Simulation summary

formula & space group & case & method & lowest q = 0 optical phonon frequency ν_opt (minus sign if imaginary) [1/cm] \\
\hline
In2WO6 & P4_2/mnm & +2% biaxial strain in the (001) plane & GGA-PBE & 53.32 \\